Simulation summary

compound; space group; functional; remark; ΔH_mix relative to AuAl (P4/nmm) and AgAl (P4/nmm) [meV/atom]
AgAu3Al4; I4mm, no. 107; optB88-vdW; doubtful: it includes the strain energy of another functional's geometry; 9.524